First-principles data

[r2SCAN meta-GGA] interstitial O near the interface of SiO2 on the polar faces of 4H-SiC, 4.6 Å into the 4H-SiC from interface 1, the Si face, (0001), of 4H-SiC against SiO2, bonded to 1 C + 1 Si at charge 0, bonded to 3 Si at charge -2 (remark: one site in one model; shallow levels aren't counted): equilibrium charge state for EF = E_VBM of 4H-SiC = 0.00 e, lowest-formation-energy charge state at the 4H-SiC conduction band minimum = -2 e